Computed values

Q: What does HSE06 + transition-state theory with r2SCAN prefactors give for oxygen vacancy in amorphous indium–gallium–zinc oxide (In:Ga:Zn atomic ratio 5:1:6) (remark: a learned potential made the glass; not checked against measurements)?
A: The standard deviation over samples of the activation energy of the defect's diffusivity at charge +2, 100 to 400 °C is 0.23 eV.

Q: What does r2SCAN + transition-state theory give for oxygen vacancy in amorphous indium–gallium–zinc oxide (In:Ga:Zn atomic ratio 1:2:1) (remark: a learned potential made the glass; not checked against measurements)?
A: The standard deviation over samples of the activation energy of the defect's diffusivity at charge +2, 100 to 400 °C is 0.23 eV.

Q: What does r2SCAN + transition-state theory give for an O vacancy in amorphous In-Ga-Zn oxide (In:Ga:Zn = 5:1:3) (remark: a learned potential made the glass; not checked against measurements)?
A: The standard deviation over samples of the activation energy of the defect's diffusivity at charge +2, 100 to 400 °C is 0.27 eV.

Task: estimate the HSE06 + transition-state theory with r2SCAN prefactors result for hydrogen interstitial (H_i) in a-In-Ga-Zn-O with In:Ga:Zn = 2:1:1 (remark: a learned potential made the glass; the activation energy is too high, to judge by measurements).
Answer: standard deviation over samples of the activation energy of the defect's diffusivity at charge +1, 100 to 400 °C 0.23 eV

Task: estimate the HISS + transition-state theory with r2SCAN prefactors result for interstitial H in non-crystalline In-Ga oxide of metal ratio In:Ga = 3:1 (remark: a learned potential made the glass; the activation energy is too high, to judge by measurements).
Answer: standard deviation over samples of the activation energy of the defect's diffusivity at charge +1, 100 to 400 °C 0.22 eV

Task: estimate the DD-PBE0 + transition-state theory with r2SCAN prefactors result for oxygen vacancy in amorphous indium–gallium–zinc oxide (In:Ga:Zn atomic ratio 1:1:2) (remark: a learned potential made the glass; not checked against measurements).
Answer: standard deviation over samples of the activation energy of the defect's diffusivity at charge +2, 100 to 400 °C 0.22 eV

Q: What does HISS + transition-state theory with r2SCAN prefactors give for an O vacancy in amorphous In-Zn oxide (In:Zn = 1:1) (remark: a learned potential made the glass; not checked against measurements)?
A: The standard deviation over samples of the activation energy of the defect's diffusivity at charge +2, 100 to 400 °C is 0.17 eV.

Q: What does HISS + transition-state theory with r2SCAN prefactors give for V_O in a-Ga-Zn-O (Ga:Zn = 5:1) (remark: a learned potential made the glass; not checked against measurements)?
A: The standard deviation over samples of the activation energy of the defect's diffusivity at charge +2, 100 to 400 °C is 0.33 eV.

Task: estimate the HSE06 (relaxed in HSE06) + transition-state theory with r2SCAN prefactors result for interstitial H in non-crystalline Ga-Zn oxide of metal ratio Ga:Zn = 2:1 (remark: a learned potential made the glass; the activation energy is too high, to judge by measurements).
Answer: standard deviation over samples of the activation energy of the defect's diffusivity at charge +1, 100 to 400 °C 0.11 eV

Task: estimate the r2SCAN + transition-state theory result for oxygen vacancy in amorphous indium–gallium–zinc oxide (In:Ga:Zn atomic ratio 1:1:4) (remark: a learned potential made the glass; not checked against measurements).
Answer: standard deviation over samples of the activation energy of the defect's diffusivity at charge +2, 100 to 400 °C 0.12 eV

Task: estimate the DD-PBE0 + transition-state theory with r2SCAN prefactors result for V_O in a-Ga-Zn-O (Ga:Zn = 1:5) (remark: a learned potential made the glass; not checked against measurements).
Answer: standard deviation over samples of the activation energy of the defect's diffusivity at charge +2, 100 to 400 °C 0.17 eV

Task: estimate the HSE06 + transition-state theory with r2SCAN prefactors result for hydrogen interstitial (H_i) in a-In-Ga-Zn-O with In:Ga:Zn = 10:1:1 (remark: a learned potential made the glass; the activation energy is too high, to judge by measurements).
Answer: standard deviation over samples of the activation energy of the defect's diffusivity at charge +1, 100 to 400 °C 0.21 eV

Task: estimate the r2SCAN + transition-state theory result for hydrogen interstitial (H_i) in a-In-Ga-Zn-O with In:Ga:Zn = 3:1:2 (remark: a learned potential made the glass; the activation energy is too high, to judge by measurements).
Answer: standard deviation over samples of the activation energy of the defect's diffusivity at charge +1, 100 to 400 °C 0.21 eV

Q: What does HSE06 + transition-state theory with r2SCAN prefactors give for interstitial H in non-crystalline InGaZnO4 (remark: a learned potential made the glass; the activation energy is too high, to judge by measurements)?
A: The standard deviation over samples of the activation energy of the defect's diffusivity at charge +1, 100 to 400 °C is 0.16 eV.

Task: estimate the HSE06 (relaxed in HSE06) + transition-state theory with r2SCAN prefactors result for hydrogen interstitial (H_i) in a-In-Ga-Zn-O with In:Ga:Zn = 2:3:1 (remark: a learned potential made the glass; the activation energy is too high, to judge by measurements).
Answer: standard deviation over samples of the activation energy of the defect's diffusivity at charge +1, 100 to 400 °C 0.15 eV

Q: What does HSE06 (relaxed in HSE06) + transition-state theory with r2SCAN prefactors give for V_O in a-In-Ga-O (In:Ga = 2:1) (remark: a learned potential made the glass; not checked against measurements)?
A: The standard deviation over samples of the activation energy of the defect's diffusivity at charge +2, 100 to 400 °C is 0.16 eV.